Compound & Case & Theory & Remark & Total integrated IR intensity of their stretching bands after the step (out-of-plane polarization) [km/mol] \\
\hline
hydroxylated monoclinic ZrO2(001), with 7.5 bridging OH per nm² & those unreacted O-H bonds that were held in place (2 per cell) around the step O-H* + MoO2Cl2 → O-MoO2Cl* + HCl, 1.1 nm² cell & finite-field PBEsol & not checked against measurements; the product may have lower forms; each bond is taken as a local mode & 17 \\
Si(100)-2×1 saturated with one NH2 and one H per dimer (NH2 groups aligned on one side of the row) & those unreacted N-H bonds that were held in place (4 per cell) around the step N-H* + Hf(NEtMe)4 → N-Hf(NEtMe)3* + HNEtMe, 1.2 nm² surface cell & finite-field PBEsol & not checked against measurements; the product may have lower forms; each bond is taken as a local mode & 18 \\